{"formula": "La23PtAl72", "sg": "P-6m2", "xc": "r2SCAN meta-GGA", "V/N [A^3/atom]": 22}